H-terminated Si(100)-(2×1), one H per dimer atom, etch step (*Si)SiF3 + HF(g) + H2O(g) → *SiH + H2O(g) + SiF4(g) (HF breaking the last Si-Si back bond, with H2O as the proton's relay; once the site has reacted with 2 HF), 1.18 nm^2 surface supercell by RPBE//r²SCAN+rVV10 (remark: r2SCAN+rVV10 missed its lab check on barriers) => ΔE‡ relative to the adsorbed state 1.54 eV, transition state energy with respect to the separated reactants 1.38 eV, reverse reaction barrier with the products still adsorbed 2.94 eV
amorphous SiO2 with an areal OH density of 4.1 groups/nm², reaction O-H* + SiMe3(NHSiMe3) → O-SiMe3* + SiMe3(NH2) (first ligand exchange), periodic surface cell, 1.45 nm² by ωB97M-V//r²SCAN+rVV10 (remark: r2SCAN+rVV10 missed its lab check on barriers; one patch of a glass that a learned potential made) => forward barrier from an intermediate state 0.51 eV, ETS relative to separated reactants -0.63 eV, reverse activation barrier measured from the adsorbed final state 0.90 eV, overall reaction barrier, maximum energy rise from any state to a subsequent state, including product desorption 0.72 eV
a-Al2O3 slab with 7.2 surface OH per nm², reaction O-H* + Hf(MeCp)2Me(OMe) → O-Hf(MeCp)2Me* + MeOH (Hf(MeCp)2Me(OMe) = methoxo(methyl)bis(methylcyclopentadienyl)hafnium), simulation cell cross-section 2.22 nm² by rev-vdW-DF2//r²SCAN+rVV10 (remark: r2SCAN+rVV10 missed its lab check on barriers; a lower path may exist; includes a rearrangement of the surface; one patch of a glass that a learned potential made; the slab has a lower form) => ΔE‡ (from the adsorbed state) 0.65 eV
Cu2O(100) with 5.6 bridging OH/nm² (model of native copper oxide), reaction Ru(EtCp)2 → C14H17Ru* + H* (by C-H scission, and then H2O leaves to the gas, taking the surface's OH with it; Ru(EtCp)2 = bis(ethylcyclopentadienyl)ruthenium), simulation cell cross-section 1.43 nm² by HSE06-D3(BJ)//r²SCAN+rVV10 (remark: r2SCAN+rVV10 missed its lab check on barriers) => ΔE‡ (from the adsorbed state) 1.69 eV, ETS relative to the separated reactants 0.45 eV
H-covered Si(001)-2×1, reaction SnH4(g) + H* → SnH3* + H2(g) (exchange with a surface group; the two bonds swap partners) at a surface Ge atom next to Si, 2.36 nm² cell by r²SCAN+rVV10 (remark: not checked against measurements) => transition-state energy relative to the adsorbed state 1.80 eV, ETS relative to separated reactants 1.58 eV, reverse activation barrier measured from the adsorbed final state 2.27 eV, overall reaction barrier, maximum energy rise from any state to a subsequent state, including product desorption 1.80 eV
clean TiN(100) surface, reaction MoCl5 → MoCl5* (between the inhibitors) at a full inhibitor layer of methanethiol (bound by MeSH → CH3S* + ½ H2; 6.2 per nm²), simulation cell cross-section 1.78 nm² by optB88-vdW//r²SCAN+rVV10 (remark: not checked against measurements; its electronic state is in doubt; the adsorbed precursor is ionized, so this holds only at about one per cell; the top may be a constrained point on the way into the layer) => ΔE‡ (from the adsorbed state) 0.31 eV
otherwise H-covered 4H-SiC(000-1) with bilayer steps, reaction C2H2(g) → C2H2* (addition to dangling bonds; one C atom bonds to the bare site) at a bare Si atom at a step's edge, a neighbouring Si bears H, 2.62 nm² cell by r²SCAN+rVV10 (remark: this method missed its lab check on barriers; a lower path may exist) => transition-state energy relative to the adsorbed state 0.11 eV, ETS relative to separated reactants -0.12 eV, reverse reaction barrier 1.17 eV, overall energy barrier (largest rise from any state to a later one) 0.11 eV
borophosphosilicate glass with a 3:2:14 molar ratio of boron to phosphorus to silicon (model composition Si28B6P4O75), reaction Si-O + H2 → Si-H + H-O of one molecule with one Si-O bond, at the bond with the lowest-energy activated complex found by rev-vdW-DF2 on r²SCAN+rVV10 geometries (remark: barely checked against measurements; the glass is a bond-switching model; probably about 0.2 eV too low, to judge by coupled cluster on molecules; a higher saddle may lie on the way) => ETS − E(lowest state of the molecule beside the bond) 1.42 eV
clean (110) surface of tungsten, reaction SiMe2(nOct)(NMe2) → SiMe2(nOct)* + NMe2* (SiMe2(nOct)(NMe2) = (dimethylamino)dimethyl(octyl)silane), simulation cell cross-section 1.48 nm² by RPBE//r²SCAN+rVV10 (remark: r2SCAN+rVV10 missed its lab check on barriers; a lower path may exist; crowded by its periodic images) => ΔE‡ (from the adsorbed state) 1.15 eV, ETS relative to the separated reactants 2.08 eV
Cl-terminated Ge(111) (one Cl per surface Ge atom), etch step (*Ge)3GeCl + H2O(g) + H2O(g) → (*Ge)3Ge(OH) + HCl(g) + H2O(g) (H2O replacing Cl, with a second H2O as the proton's relay), supercell cross-section 1.25 nm² by HSE06-D3(BJ)//r²SCAN+rVV10 with a ωB97M-V cluster correction (remark: r2SCAN+rVV10 missed its lab check on barriers; a lower path may exist) => intrinsic activation barrier (referenced to the adsorbed reactants) 0.92 eV, TS energy relative to isolated reactants 0.50 eV, E(TS) − E(adsorbed products) 0.52 eV, effective barrier (largest energy rise from an earlier to a later state along the pathway, including desorption) 0.98 eV
amorphous Si3N4 with 4.3 NH2 and 4.3 NH per nm², reaction C2F3O2* + H2O → CF3COOH + OH* at a full inhibitor layer of CF3COOH (bound by CF3COOH + NH2* → C2O2F3* + NH3; 3.4 per nm²), 1.16 nm² cell by rev-vdW-DF2//r²SCAN+rVV10 (remark: r2SCAN+rVV10 missed its lab check on layers' densities and losses; a higher saddle may lie on the way; its edge-sharing tetrahedra may be unusually reactive; one patch of a glass that a learned potential made; the slab has a lower form) => ΔE‡ (from the adsorbed state) 0.74 eV, ETS relative to the separated reactants 0.17 eV
clean (0001) surface of ruthenium, reaction PhSH → SPh* + H* (by S-H scission; PhSH = benzenethiol), simulation cell cross-section 1.01 nm² by r²SCAN+rVV10 (remark: this method missed its lab check on barriers; the saddle may be that of another motion) => ΔE‡ (from the adsorbed state) 0.26 eV, ETS relative to the separated reactants -3.39 eV